DFT results

Task: estimate the PBEsol+DMFT result for Mn3Si [#223].
Answer: long-time d-shell moment in the paramagnet (maximum over sites) 0.748 Bohr magnetons, highest instantaneous on-site magnetic moment of the d electrons 2.078 Bohr magnetons and m*/m_band 1.856